DFT results

When BaSr9Be4Ti2N12 in P4/nmm is calculated with r²SCAN, the cell volume per atom is 16.8 Å³/atom. When tetragonal Mg2ZnBeTe4 in I-4, #82 is calculated with r2SCAN+rVV10, the cell volume per atom is 29.0 Å³/atom.